DFT results

crystal; space group; functional; volume per atom [Å³ per atom]
Sc3Rh7As4 (scandium rhodium arsenide); C2/m; DFT (r2SCAN); 15.8